Simulation summary

| Crystal | Space group | System | Theory | Remark | Result |
|---|---|---|---|---|---|
| Nb4VN5 | I4/mmm | - | optB86b-vdW | - | total magnetic moment per atom 0.1 μ_B/atom |
| CsLuTi2O6 | Amm2 | - | r²SCAN | - | conduction-band effective mass 1.60 m_0 |
| Zn2SeTe | P3m1 | - | revPBE | doubtful: it includes the strain energy of another functional's geometry | E_form -0.6 eV/atom |
| HfZr3O8 | P-42m | -3% biaxial strain parallel to (110) | GGA-PBEsol | doubtful | harmonic mean of the directional hole effective masses 1.572 m_0 |
| Zr5Ge3 | P63/mcm | +3% strain applied along the [0001] axis | GGA-PBEsol | doubtful | elastic strain energy 11.63 meV atom⁻¹ |
| Re2SSe3 | P-3m1 | - | SevenNet-l3i5 (machine-learned potential) | doubtful: it includes the strain energy of another functional's geometry | E_form -0.1 eV/atom |
| ErGdAg2Bi | P42/mnm | - | PBE+U | - | E_form -0.4 eV/atom |
| β-Nb2N | P-31m | - | GGA-PBE | - | average DOS within approximately ±0.2 eV of the Fermi level 0.392 states/eV per atom |